First-principles data

Calculations on MgAu5Bi (P4/mmm) with DFT-PBEsol yield a DOS near E_F (about ±0.4 eV) of 0.353 states/eV per atom.
Calculations on Si-site Ge (GeSi) (site 1 of 3) in AgPt₃La₂Si₄ (#115) (12.5% Ge substitution) with DFT-PBEsol yield a DOS near E_F (about ±0.4 eV) of 0.439 states/eV per atom.
Calculations on a neutral Ti vacancy defect (Va_Ti) in RuV₂Ti (#216) (simulation box of 32 atoms) with MGGAC yield a DOS near E_F (about ±0.4 eV) of 1.182 states/eV per atom.
Calculations on cubic dititanium carbide with r2SCAN-L yield a DOS near E_F (about ±0.4 eV) of 0.540 states/eV per atom.
Calculations on a neutral N vacancy defect (VN) in Ti₄BN₂ (#63) (simulation box of 42 atoms) with r2SCAN+D3(BJ) yield a DOS near E_F (about ±0.4 eV) of 0.470 states/eV per atom.
Calculations on a neutral Al-on-C antisite (next to 6 Ti) in HfTi4Al2C3 (R-3m) (40-atom cell) with DFT-r2SCAN yield a DOS near E_F (about ±0.4 eV) of 0.360 states/eV per atom.
With DFT-HSE06, we obtain for ordered FeIrMnAl₀.₇₅Ga₀.₂₅ (#215) a DOS near E_F (about ±0.4 eV) of 0.438 states/eV per atom, a spin polarisation near the Fermi level of -25.77 % and a largest on-site spin moment of 4.114 μB.
With HLE17, we obtain for As substituting for Se (next to 1 Ti and 2 Zr) in ZrTiSe4 (P2/m) (1 in 16) a DOS near E_F (about ±0.4 eV) of 0.254 states/eV per atom.
Calculations on neutral In on the Al site (InAl) in ordered In₀.₅Al₀.₅P₀.₅Sb₀.₅ (#11) (simulation box of 32 atoms) with HSEsol yield a DOS near E_F (about ±0.4 eV) of 0.231 states/eV per atom.
With DFT-r2SCAN, we obtain for Al-site Sn (SnAl) (14-fold site) in Al₈Mn₄Lu (#12) (sublattice concentration 1/16) a DOS near E_F (about ±0.4 eV) of 0.555 states/eV per atom.
With DFT-r2SCAN, we obtain for the neutral O self-interstitial (Oᵢ) in InLa₃O₃ (#12) (simulation box of 28 atoms) (remark: doubtful: the cell may not be fully relaxed) a DOS near E_F (about ±0.4 eV) of 0.343 states/eV per atom.
Calculations on neutral Ni on the Ru site (NiRu) in RuNiLaGe₂ (#119) (simulation box of 25 atoms) with DFT-HSE06 yield a DOS near E_F (about ±0.4 eV) of 0.392 states/eV per atom.
Calculations on neutral interstitial C (Cᵢ) in NiPd₃Sb₈ (#148) (simulation box of 24 atoms) with DFT-r2SCAN yield a DOS near E_F (about ±0.4 eV) of 0.366 states/eV per atom.
With DFT-PBEsol, we obtain for Al₃Fe₂Ca (#63) a DOS near E_F (about ±0.4 eV) of 0.656 states/eV per atom, a spin polarisation near the Fermi level of -17.80 % and a largest on-site spin moment of 1.347 μB.
With vdW-DF2, we obtain for neutral Ni on the Ag site (NiAg) in Sn₂NiCu₃Ag₂ (#25) (simulation box of 32 atoms) a DOS near E_F (about ±0.4 eV) of 0.386 states/eV per atom.
Calculations on Ti-site Sc (ScTi) (site 1 of 3) in NbTa₄Ti₃C₄ (#156) (8.33% Sc substitution) with mBEEF yield a DOS near E_F (about ±0.4 eV) of 0.633 states/eV per atom.
With MS-PBEl, we obtain for LaNiO3 (R-3c) a DOS near E_F (about ±0.4 eV) of 0.269 states/eV per atom.
Calculations on CaAu4Al8Si (P4mm) with AM05 yield a DOS near E_F (about ±0.4 eV) of 0.279 states/eV per atom.
With GAM, we obtain for In₆Ag₃Au₃Ni₂Cu (#146) a DOS near E_F (about ±0.4 eV) of 0.407 states/eV per atom.
With GFN1-xTB (tight binding), we obtain for Si-site Ga (GaSi) (site 3 of 5) in Si₅C (#10) (sublattice concentration 1/20) (remark: doubtful: it relaxed to a cell whose proportions differ from the given one's by over 8%) a DOS near E_F (about ±0.4 eV) of 0.251 states/eV per atom.
With GAM, we obtain for S substituting for O in Sc3PdO (Cmcm) (1 in 6) a DOS near E_F (about ±0.4 eV) of 0.878 states/eV per atom.
With DFT-PBEsol, we obtain for Ca-site Sr (SrCa) in Zn₄AgCa (#216) (sublattice concentration 1/4) a DOS near E_F (about ±0.4 eV) of 0.391 states/eV per atom.
With DFT-r2SCAN, we obtain for LiNa2F4 (Fd-3m) a DOS near E_F (about ±0.4 eV) of 1.768 states/eV per atom.
With r2SCAN+D3(BJ), we obtain for V3Te2 (I4/mmm) a DOS near E_F (about ±0.4 eV) of 0.669 states/eV per atom.